DFT results

RPBE//r2SCAN+rVV10 gives the etch step (*O)3SiF + H2O(g) → (*O)2SiF(OH) + *OH (H2O breaking the Si-O back bond; biaxially strained by -2%) on SiO2(101) surface in the α-cristobalite phase with a silanol number of 4.9 OH/nm² (single silanols) (1.57 nm² cell) (remark: r2SCAN+rVV10 missed its lab check on barriers; a higher saddle may lie on the way) a reaction barrier measured from the adsorbed initial state of 1.92 eV, a transition-state energy relative to the separated reactants of 1.56 eV and a backward activation energy E_a,b of 1.17 eV.